Computed values

RhF3* -> RhF2* + F* on RhSi(011) with the MnP structure, Si-terminated, in the b < a < c setting | RPBE//rev-vdW-DF2 (remark: a reactant or product has no intact minimum; further bonds break past the saddle) | E_TS − E_IS, with the adsorbed reactant as initial state: 0.01 eV